Simulation summary

1. a-Se$_{37}$Ge$_{35}$As$_{28}$: r2SCAN+rVV10 (remark: a learned potential made the glass) harmonic heat capacity (500 K) 0.323 J/(g K), harmonic heat capacity (600 K) 0.325 J/(g K)
2. amorphous Al71Hf29 oxide: r2SCAN+rVV10 (remark: a learned potential made the glass) Cahill-Pohl minimum thermal conductivity at 300 K 1.2 W/(m K), Cahill-Pohl minimum thermal conductivity at high temperature 1.4 W/(m K), longitudinal speed of sound 6.06 km/s, transverse speed of sound 3.23 km/s
3. a-Al$_{2}$O$_{3}$–ZnO–SiO$_{2}$ (24.2 mol% Al$_{2}$O$_{3}$, 46 mol% ZnO, 29.8 mol% SiO$_{2}$): r²SCAN (remark: a learned potential made the glass) static dielectric constant 8.024
4. a-Ta$_{2}$O$_{5}$–BaO (47.1 mol% Ta$_{2}$O$_{5}$, 52.9 mol% BaO): r2SCAN+rVV10 (remark: a learned potential made the glass) mean Born charge (Ba) 2.85 e, mean Born charge (O) -2.24 e, mean Born charge (Ta) 5.27 e